DFT results

1. SnTlCl3 (R-3), In(Sn), 1 in 6: rVV10 total spin moment per cell 1 μ_B, largest single-site spin moment (m_max) 0.340 μ_B
2. monoclinic CaGe2O5, Co(Ge) (6-fold site), 1 in 8: DFT-PBEsol total spin moment per cell 1 μ_B, largest single-site spin moment (m_max) 0.601 μ_B
3. β-InSe (P63/mmc), Co(In), 1 in 16: r2SCAN+D3(BJ) total spin moment per cell 2 μ_B, largest single-site spin moment (m_max) 2.169 μ_B
4. rocksaline MoMgN2, La(Mo), 1 in 8: DFT (r2SCAN) (remark: doubtful) total spin moment per cell 0.923 μ_B
5. Li2BaCaP2 (P-3m1), neutral P vacancy, 54-atom cell: DD-r2SCANH (remark: doubtful) total spin moment per cell 1 μ_B
6. GaInS3 (P61), Hf(In), 1 in 6: DFT-PBEsol (remark: doubtful: the moment doesn't fit the electron count, so bands are partly filled on this k-mesh) total spin moment per cell 0.875 μ_B, largest single-site spin moment (m_max) 0.194 μ_B
7. Ca3GeN3 (R-3), V(N)^0, 28-atom cell: DFT-PBEsol total spin moment per cell 1 μ_B, largest single-site spin moment (m_max) 0.032 μ_B
8. Ti3WO8 (Pmm2), V(O)^0 (site 4 of 6), 24-atom cell: DFT (r2SCAN) total spin moment per cell 0.000 μ_B, largest single-site spin moment (m_max) 0.000 μ_B
9. ordered In0.5Ga0.5MnO3 (R3), Pb(Ga), 1 in 4: DFT (LDA) total spin moment per cell 31 μ_B, largest single-site spin moment (m_max) 4.172 μ_B
10. Rb2AgCrCl6 (R-3), S substituting for Cl, 1 in 18: DFT-PBEsol total spin moment per cell 8 μ_B, largest single-site spin moment (m_max) 2.779 μ_B
11. ZrCuI6 (C2), V(Zr)^0, 32-atom cell: r2SCAN+D3(BJ) (remark: doubtful: the moment doesn't fit the electron count, so bands are partly filled on this k-mesh) total spin moment per cell 2.174 μ_B, largest single-site spin moment (m_max) 0.307 μ_B
12. BiMoF6 (R-3), Sb(Bi), 1 in 4: AM05 total spin moment per cell 12 μ_B, largest single-site spin moment (m_max) 2.538 μ_B